Simulation summary

| Crystal | Symmetry | System | Method | Remark | Result |
|---|---|---|---|---|---|
| β-gallium oxide | C2/m | H interstitial (H_i), defect charge of +1 | r²SCAN | such values missed their lab check, which had only other elements | initial-state Ga 2p core-level binding-energy shift relative to the perfect crystal, averaged over 2 atoms 2.4 Å from the defect center 0.72 eV; average initial-state Ga 2p core-level shift (CLS, binding-energy scale) from pristine bulk for 2 atoms in the shell 2.5 Å from the defect center, lower in value of the shell's 2 environments 0.54 eV; Ga 2p BE shift vs. defect-free bulk in the initial-state approximation (single atom 2.5 Å from the defect centre, higher-valued of 2 environments at this distance) 0.60 eV; initial-state chemical shift of the gallium 2p binding energy for one atom 2.6 Å from the centre of the defect, referenced to the perfect lattice 0.50 eV |
| gallium nitride | - | P at the N position next to a Ga interstitial (P_N–Ga_i), defect charge of +1 | r²SCAN | such values missed their lab check, which had only other elements | initial-state chemical shift of the gallium 2p binding energy for one atom 3.2 Å from the centre of the defect, referenced to the perfect lattice 0.93 eV; initial-state chemical shift of the gallium 2p binding energy for one atom 3.4 Å from the centre of the defect, referenced to the perfect lattice 0.71 eV |